DFT results

crystal & system & functional & remark & result \\
\hline
neutral Ne atom interacting with a neutral Ba atom in vacuum & CM-frame energies, classical scattering off the repulsive wall of the lowest electronic state found & scalar-relativistic CCSD(T) & not checked against measurements; the basis may hold a barely bound electron too tightly & momentum-transport cross section for collisions at 3000 eV 0.499 Å² \\
neutral Ru atom interacting with a neutral W atom in vacuum & CM-frame energies, classical scattering off the repulsive wall of the lowest electronic state found & scalar-relativistic LDA & not checked against measurements & momentum-transport cross section for collisions at 100 eV 4.61 Å²; momentum-transport cross section for collisions at 300 eV 3.19 Å²; momentum-transport cross section for collisions at 1000 eV 1.93 Å²; momentum-transport cross section for collisions at 3000 eV 1.09 Å² \\
an isolated pair of neutral Tc and Te atoms & lowest electronic state found, classical scattering by the repulsive part of the potential, by centre-of-mass energy & scalar-relativistic r²SCAN & not checked against measurements & momentum-transport cross section for collisions at 100 eV 5.47 Å²; momentum-transport cross section for collisions at 300 eV 3.49 Å²; momentum-transport cross section for collisions at 1000 eV 1.92 Å²; momentum-transport cross section for collisions at 3000 eV 1.05 Å² \\
neutral Ti atom interacting with a neutral Te atom in vacuum & CM-frame energies, classical scattering off the repulsive wall of the lowest electronic state found & scalar-relativistic LDA & not checked against measurements & momentum-transport cross section for collisions at 100 eV 4.66 Å²; momentum-transport cross section for collisions at 300 eV 2.85 Å²; momentum-transport cross section for collisions at 1000 eV 1.46 Å²; momentum-transport cross section for collisions at 3000 eV 0.746 Å² \\
neutral Be atom interacting with a neutral Ni atom in vacuum & CM-frame energies, classical scattering off the repulsive wall of the lowest electronic state found & scalar-relativistic MP2 & not checked against measurements; far from CCSD(T), as second order isn't enough & momentum-transport cross section for collisions at 100 eV 1.61 Å²; momentum-transport cross section for collisions at 300 eV 0.891 Å²; momentum-transport cross section for collisions at 1000 eV 0.375 Å²; momentum-transport cross section for collisions at 3000 eV 0.150 Å² \\
neutral Mg atom interacting with a neutral Sb atom in vacuum & CM-frame energies, classical scattering off the repulsive wall of the lowest electronic state found & scalar-relativistic PBE0 & not checked against measurements & momentum-transport cross section for collisions at 100 eV 3.80 Å²; momentum-transport cross section for collisions at 300 eV 2.28 Å²; momentum-transport cross section for collisions at 1000 eV 1.14 Å² \\
neutral He atom interacting with a neutral Ta atom in vacuum & CM-frame energies, classical scattering off the repulsive wall of the lowest electronic state found & scalar-relativistic LDA & not checked against measurements & momentum-transport cross section for collisions at 100 eV 1.71 Å²; momentum-transport cross section for collisions at 300 eV 0.893 Å²; momentum-transport cross section for collisions at 1000 eV 0.384 Å²; momentum-transport cross section for collisions at 3000 eV 0.155 Å² \\
neutral Ru atom interacting with a neutral Lu atom in vacuum & CM-frame energies, classical scattering off the repulsive wall of the lowest electronic state found & scalar-relativistic CCSD(T) & not checked against measurements; less sure, as one determinant describes the pair poorly & momentum-transport cross section for collisions at 100 eV 4.59 Å²; momentum-transport cross section for collisions at 300 eV 3.12 Å² \\
neutral Nb atom interacting with a neutral Tl atom in vacuum & CM-frame energies, classical scattering off the repulsive wall of the lowest electronic state found & scalar-relativistic PBE0 & not checked against measurements & momentum-transport cross section for collisions at 100 eV 5.63 Å²; momentum-transport cross section for collisions at 300 eV 3.58 Å²; momentum-transport cross section for collisions at 1000 eV 2.06 Å²; momentum-transport cross section for collisions at 3000 eV 1.15 Å² \\
an isolated pair of neutral Ni and Zr atoms & lowest electronic state found, classical scattering by the repulsive part of the potential, by centre-of-mass energy & scalar-relativistic r²SCAN & not checked against measurements & momentum-transport cross section for collisions at 100 eV 3.65 Å²; momentum-transport cross section for collisions at 300 eV 2.36 Å²; momentum-transport cross section for collisions at 1000 eV 1.36 Å²; momentum-transport cross section for collisions at 3000 eV 0.722 Å² \\
an isolated pair of neutral O and I atoms & lowest electronic state found, classical scattering by the repulsive part of the potential, by centre-of-mass energy & scalar-relativistic MP2 & not checked against measurements & momentum-transport cross section for collisions at 100 eV 3.17 Å²; momentum-transport cross section for collisions at 300 eV 1.91 Å²; momentum-transport cross section for collisions at 1000 eV 0.923 Å²; momentum-transport cross section for collisions at 3000 eV 0.421 Å² \\
neutral Cl atom interacting with a neutral Zn atom in vacuum & CM-frame energies, classical scattering off the repulsive wall of the lowest electronic state found & scalar-relativistic ωB97M-V & not checked against measurements & momentum-transport cross section for collisions at 100 eV 3.20 Å²; momentum-transport cross section for collisions at 300 eV 1.87 Å²; momentum-transport cross section for collisions at 1000 eV 0.986 Å²; momentum-transport cross section for collisions at 3000 eV 0.471 Å² \\
an isolated pair of neutral Ca and Pb atoms & lowest electronic state found, classical scattering by the repulsive part of the potential, by centre-of-mass energy & scalar-relativistic MP2 & not checked against measurements & momentum-transport cross section for collisions at 100 eV 5.05 Å²; momentum-transport cross section for collisions at 300 eV 3.04 Å²; momentum-transport cross section for collisions at 1000 eV 1.62 Å²; momentum-transport cross section for collisions at 3000 eV 0.841 Å² \\
an isolated pair of neutral Mg and Pt atoms & lowest electronic state found, classical scattering by the repulsive part of the potential, by centre-of-mass energy & scalar-relativistic r²SCAN & not checked against measurements & momentum-transport cross section for collisions at 100 eV 3.81 Å²; momentum-transport cross section for collisions at 300 eV 2.33 Å²; momentum-transport cross section for collisions at 1000 eV 1.21 Å²; momentum-transport cross section for collisions at 3000 eV 0.608 Å² \\
neutral S atom interacting with a neutral Te atom in vacuum & CM-frame energies, classical scattering off the repulsive wall of the lowest electronic state found & scalar-relativistic r²SCAN & not checked against measurements & momentum-transport cross section for collisions at 100 eV 4.45 Å²; momentum-transport cross section for collisions at 300 eV 2.63 Å²; momentum-transport cross section for collisions at 1000 eV 1.35 Å² \\
neutral As atom interacting with a neutral Ru atom in vacuum & CM-frame energies, classical scattering off the repulsive wall of the lowest electronic state found & scalar-relativistic ωB97M-V & not checked against measurements & momentum-transport cross section for collisions at 100 eV 4.38 Å²; momentum-transport cross section for collisions at 300 eV 2.83 Å²; momentum-transport cross section for collisions at 1000 eV 1.53 Å²; momentum-transport cross section for collisions at 3000 eV 0.816 Å² \\